Q: What does HSE06 give for KV2S2O in P4/mmm?
A: The density of states within about 0.4 eV of the Fermi level is 0.146 states/eV per atom and the largest spin moment on one atom is 1.829 μB.